Computed values

When Fe2TiZr3As3 (Amm2) is calculated with r2SCAN meta-GGA, the average distance from Zr to its 11 nearest neighbors is 2.909 angstrom.